Calculated properties

Formula & System & Functional & Remark & Result \\
\hline
the aqueous cleavage of the Ge-O bond of Ge(OH)-OGeOH (a cluster model of GeO) by HCl & 3 further explicit waters, etchant at 1 mol/L, its parts already together, associative path & r²SCAN-D4/SMD//B3LYP-D4 & this method missed its lab check; no saddle was found, so a constrained structure stands in for it & relative Gibbs energy of TS1 (Ge-O formation, 25 °C, separated reactants taken as zero) 17.1 kJ/mol \\
MoCp(CO)2(NO)/purge/H$_{2}$O/purge sequence for thermal ALD of Mo on Mo(110) & doses: 10 Pa for 2 s then 100 Pa for 10 s, with 5 s purges & a mean-field microkinetic model on r²SCAN+rVV10//rev-vdW-DF2 (worse than guessing on published processes) & this model missed its lab check; the model has no sink for the precursor's carbon, so any that stays limits growth; saturation is unsure, as dense layers rebuild the surface; self-limited growth, with solid MoC favoured & net Mo GPC at 400 °C 0.50 atoms/nm² \\
beta-Si$_{3}$N$_{4}$ (0001) surface bearing 6.0 NH$_{2}$ and 6.0 NH per nm² & etch step (*N)2(*NH)SiF + HF(g) → (*N)2SiF2···*NH2 (HF adding across the Si-N back bond (to *NH), with a neighbouring group of the surface as the proton's relay), cell area 1.50 nm² & transition-state theory on RPBE//r²SCAN+rVV10 & r2SCAN+rVV10 missed its lab check on barriers; a higher saddle may lie on the way; other bonds change too & log10 of the reaction rate per free site (s⁻¹) from the gas at 1 Torr and 250 °C -9.2; log10 of the reaction rate per free site (s⁻¹) from the gas at 1 Torr and 600 °C -4.9; log10 k (k in s⁻¹) at 25 °C, starting from the adsorbed state -13.7; log10 k (k in s⁻¹) at 250 °C, starting from the adsorbed state -2.7; log10 k (k in s⁻¹) at 600 °C, starting from the adsorbed state 3.1 \\
Ga-Zn-O in the amorphous phase (Ga:Zn at. ratio 1:1) & O atom (neighbours Zn at 1.89 Å (which has 3 O), Zn at 1.91 Å (3 O), Zn at 1.95 Å (4 O), Zn at 2.13 Å (4 O); 2.73 Å from the defect) at an O vacancy (charge +2; the missing O was bonded to 1 Ga and 2 Zn; nearest metals Ga at 2.3 Å, Zn at 2.4 Å, Zn at 2.9 Å, Ga at 2.9 Å and Ga at 3.1 Å), convolved with a 1 eV broadening function, energies calibrated on the observed peak of ZnO & LAK with a full core hole on r²SCAN geometries & not checked against measurements; a learned potential made the glass & O K-edge XANES peak height (absolute cross section, peak 1 of 2) 0.79 Mb; absolute height of the 2nd of 2 peaks in the oxygen K-edge absorption spectrum 0.97 Mb \\